{"compound": "Ti(HPO3)2", "space_group": "P-3", "method": "r²SCAN+U+rVV10", "3d-projected electron count per Ti site in the occupied bands": 1.9, "band center ε_3d − E_VBM of occupied Ti states [eV]": -3.60, "1s-projected electron count per H site in the occupied bands": 1.0, "band center ε_1s − E_VBM of occupied H states [eV]": -3.58, "3p-projected electron count per P site in the occupied bands": 1.4, "band center ε_3p − E_VBM of occupied P states [eV]": -4.98}
{"compound": "NASICON-type AgSn2(PO4)3", "method": "r2SCAN", "3p-projected electron count per P site in the occupied bands": 1.0, "band center ε_3p − E_VBM of occupied P states [eV]": -6.02, "2p-projected electron count per O site in the occupied bands": 5.1, "band center ε_2p − E_VBM of occupied O states [eV]": -3.72}
{"compound": "Zr2Co3Ge", "space_group": "R-3m", "method": "r2SCAN", "4p-projected electron count per Ge site in the occupied bands": 3.1, "centre of gravity of the occupied Ge 4p states with respect to the Fermi energy [eV]": -4.15}
{"compound": "COSCl2", "space_group": "P21/c", "method": "r²SCAN+rVV10", "3p-projected electron count per Cl site in the occupied bands": 5.0, "band center ε_3p − E_VBM of occupied Cl states [eV]": -2.77}
{"compound": "C7H11N3O3", "space_group": "P-1", "method": "r²SCAN+rVV10", "2p-projected electron count per N site in the occupied bands": 3.2, "band center ε_2p − E_VBM of occupied N states [eV]": -6.00}
{"compound": "C17H16O3", "space_group": "P-1", "method": "r²SCAN+rVV10", "2p-projected electron count per C site in the occupied bands": 2.8, "band center ε_2p − E_VBM of occupied C states [eV]": -5.06, "1s-projected electron count per H site in the occupied bands": 0.7, "band center ε_1s − E_VBM of occupied H states [eV]": -5.75, "2p-projected electron count per O site in the occupied bands": 4.3, "band center ε_2p − E_VBM of occupied O states [eV]": -4.20}
{"compound": "Y2Ni3CuSn4", "space_group": "P-4m2", "method": "r2SCAN", "4d-projected electron count per Y site in the occupied bands": 2.1, "centre of gravity of the occupied Y 4d states with respect to the Fermi energy [eV]": -2.35, "3d-projected electron count per Ni site in the occupied bands": 9.0, "centre of gravity of the occupied Ni 3d states with respect to the Fermi energy [eV]": -1.89, "3d-projected electron count per Cu site in the occupied bands": 9.7, "centre of gravity of the occupied Cu 3d states with respect to the Fermi energy [eV]": -3.43}
{"compound": "La2(HPO3)3·2H2O", "space_group": "P-1", "method": "r2SCAN", "5d-projected electron count per La site in the occupied bands": 1.1, "band center ε_5d − E_VBM of occupied La states [eV]": -3.05, "4f-projected electron count per La site in the occupied bands": 0.2, "band center ε_4f − E_VBM of occupied La states [eV]": -1.98, "1s-projected electron count per H site in the occupied bands": 0.7, "band center ε_1s − E_VBM of occupied H states [eV]": -4.61}
{"compound": "Ba3CrN4", "space_group": "Pnma", "method": "r2SCAN", "5p-projected electron count per Ba site in the occupied bands": 5.9, "band center ε_5p − E_VBM of occupied Ba states [eV]": -12.24, "3d-projected electron count per Cr site in the occupied bands": 4.4, "band center ε_3d − E_VBM of occupied Cr states [eV]": -3.02, "2p-projected electron count per N site in the occupied bands": 4.3, "band center ε_2p − E_VBM of occupied N states [eV]": -1.80}
{"compound": "Sr3CrSbO7", "space_group": "I4mm", "method": "r²SCAN+U", "2p-projected electron count per O site in the occupied bands": 5.2, "band center ε_2p − E_VBM of occupied O states [eV]": -3.75}
{"compound": "Cr2Pt9Ga", "space_group": "P4/mmm", "method": "r2SCAN", "4p-projected electron count per Ga site in the occupied bands": 2.2, "centre of gravity of the occupied Ga 4p states with respect to the Fermi energy [eV]": -5.02}
{"compound": "ZrTiIr2", "space_group": "Cmcm", "method": "r2SCAN", "4d-projected electron count per Zr site in the occupied bands": 3.0, "centre of gravity of the occupied Zr 4d states with respect to the Fermi energy [eV]": -2.93, "3d-projected electron count per Ti site in the occupied bands": 2.8, "centre of gravity of the occupied Ti 3d states with respect to the Fermi energy [eV]": -3.33, "5d-projected electron count per Ir site in the occupied bands": 8.0, "centre of gravity of the occupied Ir 5d states with respect to the Fermi energy [eV]": -3.58}
{"compound": "K2Li3GaO4", "space_group": "P21/c", "method": "r2SCAN", "3p-projected electron count per K site in the occupied bands": 5.9, "band center ε_3p − E_VBM of occupied K states [eV]": -12.40, "4s-projected electron count per Ga site in the occupied bands": 0.5, "band center ε_4s − E_VBM of occupied Ga states [eV]": -4.47, "4p-projected electron count per Ga site in the occupied bands": 0.8, "band center ε_4p − E_VBM of occupied Ga states [eV]": -2.36}
{"compound": "LaV(PO4)2", "space_group": "C2", "method": "r²SCAN+U", "3p-projected electron count per P site in the occupied bands": 1.0, "band center ε_3p − E_VBM of occupied P states [eV]": -6.71, "2p-projected electron count per O site in the occupied bands": 5.0, "band center ε_2p − E_VBM of occupied O states [eV]": -4.43}
{"compound": "SrCu3Zr4O12", "space_group": "Im-3", "method": "r²SCAN+U", "3d-projected electron count per Cu site in the occupied bands": 9.2, "band center ε_3d − E_VBM of occupied Cu states [eV]": -3.32, "4d-projected electron count per Zr site in the occupied bands": 1.8, "band center ε_4d − E_VBM of occupied Zr states [eV]": -3.30, "2p-projected electron count per O site in the occupied bands": 5.0, "band center ε_2p − E_VBM of occupied O states [eV]": -2.35}
{"compound": "Sc2GeTe", "space_group": "R-3m", "method": "r2SCAN", "5s-projected electron count per Te site in the occupied bands": 1.7, "centre of gravity of the occupied Te 5s states with respect to the Fermi energy [eV]": -11.87, "5p-projected electron count per Te site in the occupied bands": 4.7, "centre of gravity of the occupied Te 5p states with respect to the Fermi energy [eV]": -3.48}